## tetragonal polymorph of HfO2 (P42/nmc) with 12.5% of its cation sites taken by Gd and 12.5% by Ta, stress-free, one quasi-random Hf24Gd4Ta4O64 cell
r2SCAN+rVV10 results
remark: the tetragonal cell is distorted, and is tetragonal only on average
mean Born effective charge of Gd: 4.08 e
mean Born effective charge of Hf: 5.30 e
mean Born effective charge of Ta: 6.04 e
mean Born effective charge of O: -2.62 e

## t-Hf0.5Zr0.5O2 (space group P42/nmc) co-doped with 6.25% Gd and 3.12% Ce on cation sites plus 1.56% compensating V_O per O site, stress-free, one quasi-random Zr15Hf14Gd2CeO63 cell
r2SCAN+rVV10 results
mean Born effective charge of Gd: 4.07 e
mean Born effective charge of Hf: 5.26 e
mean Born effective charge of Zr: 5.39 e
mean Born effective charge of Ce: 5.30 e
mean Born effective charge of O: -2.67 e

## polar orthorhombic (Pca21) Hf0.5Zr0.5O2 with Gd on 6.25% of the cation sites and compensating vacancies on 1.56% of the O sites, (111) film at -1% biaxial strain, one quasi-random Hf15Zr15Gd2O63 cell
r2SCAN+rVV10 results
mean Born effective charge of Gd: 4.04 e
mean Born effective charge of Hf: 5.22 e
mean Born effective charge of Zr: 5.30 e
mean Born effective charge of O: -2.63 e

## gadolinium-doped tetragonal HfO2 (space group P42/nmc) with Gd on 6.25% of its cation sites and compensating vacancies on 1.56% of its O sites, clamped to the polar phase's (001) plane at -2% biaxial strain, in its own lowest orientation, one quasi-random Hf30Gd2O63 cell
r2SCAN+rVV10 results
mean Born effective charge of Gd: 4.05 e
mean Born effective charge of Hf: 5.26 e
mean Born effective charge of O: -2.64 e